DFT results

1. Ag₂AlAsS₄ in P1, +1.6% (001) biaxial strain: HISS (remark: doubtful: the cells may differ in a second way, such as a distortion that only some of them made, so their differences needn't come from the stated change) atomic volume 22.9 A^3/atom
2. Ba4Ge3O10 in I4/mmm, -0.75% uniaxial strain along [110]: DFT (PBEsol) atomic volume 13.0 A^3/atom
3. Al₆InP₇ in R3m: DFT (PBEsol) atomic volume 21.1 A^3/atom
4. CuGa₂Rh in I-4m2: SCAN+rVV10 atomic volume 13.1 A^3/atom